Simulation summary

We ran PBEsol, harmonic on SnLi2Se3 [P-31m, #162] and found that its PBEsol frequency of the lowest zone-center optical mode (imaginary given as negative) is 64 cm^-1, its ω_max(Γ) (PBEsol, no NAC) is 329 cm^-1, its lowest phonon frequency at cell-doubling q-points (PBEsol, negative if imaginary) is 32 cm^-1, its PBEsol frequency of the most unstable phonon mode (negative, or 0 if no mode is unstable) is 0 cm^-1, its maximum lattice vibrational frequency at the PBEsol level is 348 cm^-1 and its mean vibrational frequency calculated with the PBEsol functional is 158 cm^-1.

We ran PBEsol, harmonic on V3Os [Fm-3m] and found that its PBEsol frequency of the lowest zone-center optical mode (imaginary given as negative) is 223 cm^-1, its ω_max(Γ) (PBEsol, no NAC) is 311 cm^-1, its lowest phonon frequency at cell-doubling q-points (PBEsol, negative if imaginary) is 133 cm^-1, its PBEsol frequency of the most unstable phonon mode (negative, or 0 if no mode is unstable) is 0 cm^-1, its maximum lattice vibrational frequency at the PBEsol level is 347 cm^-1 and its mean vibrational frequency calculated with the PBEsol functional is 238 cm^-1.

We ran PBEsol, harmonic on PtLaH5 [Amm2, #38] and found that its PBEsol frequency of the lowest zone-center optical mode (imaginary given as negative) is -52 cm^-1, its ω_max(Γ) (PBEsol, no NAC) is 2112 cm^-1, its lowest phonon frequency at cell-doubling q-points (PBEsol, negative if imaginary) is -295 cm^-1, its PBEsol frequency of the most unstable phonon mode (negative, or 0 if no mode is unstable) is -295 cm^-1 and its maximum lattice vibrational frequency at the PBEsol level is 2115 cm^-1.

We ran PBEsol, harmonic on VCu4SCl6 [F-43m, #216] and found that its PBEsol frequency of the lowest zone-center optical mode (imaginary given as negative) is 35 cm^-1, its ω_max(Γ) (PBEsol, no NAC) is 390 cm^-1, its lowest phonon frequency at cell-doubling q-points (PBEsol, negative if imaginary) is 33 cm^-1, its PBEsol frequency of the most unstable phonon mode (negative, or 0 if no mode is unstable) is 0 cm^-1, its maximum lattice vibrational frequency at the PBEsol level is 390 cm^-1 and its mean vibrational frequency calculated with the PBEsol functional is 171 cm^-1.